First-principles data

We ran r2SCANh on Cu16B16PoS31 (space group P2) and found that its enthalpy of formation is -0.44 eV per atom.